DFT results

amorphous InGaZnO4 of low density (5.53 g/cm³), O atom (bonded to 1 In, 2 Ga and 1 Zn at 1.89 to 2.21 Å), defect-free, quenched sample 1 / DFT-r2SCAN (remark: such values missed their lab check; a learned potential made the glass) / ¹⁷O QCC (C_Q) 2.15 MHz / EFG asymmetry parameter η 0.35